{"compound": "beta-silicon nitride", "system": "Si–vacancy complex (SiN–VN), on the N site with 3 Si neighbours at a mean 1.73 Å and the N site with 3 Si neighbours at a mean 1.74 Å, net spin 1 μB at charge +1 and 0 μB at charge 0, in a metastable form at charge +1", "method": "DFT (r2SCAN)", "remark": "this method missed its lab check", "transition level ε(+/0) measured from the VBM [eV]": 0.94, "donor ionization energy (+/0) [eV]": 4.05}
{"compound": "iron atom replacing sulfur in a free-standing 2H-WS2 monolayer", "method": "hybrid DFT (HSE06)", "remark": "such values missed their lab check", "transition level ε(+/0) measured from the VBM [eV]": 0.88, "donor ionization energy (+/0) [eV]": 1.48, "(+1/0) transition level referenced to vacuum [eV]": -5.23, "acceptor ionization energy (0/-) [eV]": 2.00, "transition level ε(0/-) measured down from the CBM [eV]": 0.36, "(0/-1) transition level referenced to vacuum [eV]": -4.11}
{"compound": "N on S's site beside a vacancy of S in the same plane in free-standing monolayer 2H-MoS2", "method": "rev-vdW-DF2", "remark": "such values missed their lab check", "transition level ε(+/0) measured from the VBM [eV]": -0.11, "donor ionization energy (+/0) [eV]": 1.83, "(+1/0) transition level referenced to vacuum [eV]": -6.27, "acceptor ionization energy (0/-) [eV]": 0.78, "transition level ε(0/-) measured down from the CBM [eV]": 0.95, "(0/-1) transition level referenced to vacuum [eV]": -5.38}
{"compound": "ZrO2", "space_group": "P42/nmc", "system": "Pt on Zr's site", "method": "r2SCAN with HSE06 band edges", "remark": "spin-orbit coupling matters here, and is left out; less sure for a partly filled d or f shell; the host's gap may be too narrow", "transition level ε(3+/+) measured from the VBM [eV]": 1.48, "transition level ε(3+/+) measured down from the CBM [eV]": 4.23, "transition level ε(+/0) measured from the VBM [eV]": 1.67, "donor ionization energy (+/0) [eV]": 4.04, "transition level ε(0/2-) measured from the VBM [eV]": 3.11, "transition level ε(0/2-) measured down from the CBM [eV]": 2.60}